Formula  Space group  Case  Method  Remark  Result
(001) Au1 Sn2 surface  I4/mmm  19.4 Å film  DFT (PBEsol)  -  mean distance to the nearest neighbour 2.974 Å; distance between the film's outermost nuclei 16.61 Å; shortest distance between two atoms 2.958 Å
Ga1 N4 Sc3  Cmmm  -  DFT (PBE)  -  calculated band gap 0.44 eV
Cd4Te3Se  P-43m  -  DFT (PBE)  -  hole mass (harmonic mean over directions) 0.122 m_e
(10-10) Al3 Ga1 In2 N6 surface  P31m  14.8 Å film  DFT (PBE)  -  ionization energy 5.19 eV
YScInN3  Imm2  (010) surface, 7.1 Å film  HSE06 hybrid DFT  -  calculated smallest direct gap 2.540 eV
(010) In2 N3 Y1 surface  Immm  9.6 Å film  PBE+rVV10L  doubtful: it includes the strain energy of another functional's geometry  surface energy 0.98 J/m²
Al6 Nb1 Ta1  P4/mmm  neutral Nb monovacancy, 32-atom cell  DFT (PBE)  -  mean outward shift of the defect site's first shell of neighbours -0.018 Å; largest shift of a host atom 0.112 Å
Mo1 S1 Se3 Ta1  P3m1  neutral Se monovacancy (site 2 of 3), 24-atom cell, from the pure elements  MACE-MPA-0 (machine-learned potential)  doubtful: it includes the strain energy of another functional's geometry  formation energy 2.10 eV
F1 La1 Te1  P4/nmm  -  SevenNet-0+D3(BJ) (machine-learned potential)  -  formation energy -2.78 eV per atom
(10-10) Fe2P-type Pt2Ge surface  -  5.9 Å film  MACE-MPA-0 (machine-learned potential)  -  surface energy 1.28 J/m²
Al2 O3  -  (0001) film, about 9 Å thick  AM05  -  ionization energy 6.69 eV
(11-20) Al1 N2 Sc1 surface  P3m1  10.0 Å film  DFT (PBEsol)  -  mean distance to the nearest neighbour 1.905 Å; distance between the film's outermost nuclei 8.590 Å; shortest distance between two atoms 1.811 Å
Hf1 S1 Te1  P63mc  sheet, 2 layers  PBE+D3(BJ)  -  cleavage energy 0.43 J/m²
B4 N3 P1  R-3m  -  GLLB-SC  -  calculated band gap 4.50 eV
AlGa5N6  P31m  (10-10) surface, 9.6 Å film  PET-MAD-S 1.6 (machine-learned potential)  -  surface energy 1.91 J/m²
Ni2Au3Al3  P4mm  (110) surface, 4.6 Å film  DFT (PBEsol)  -  surface energy 1.09 J/m²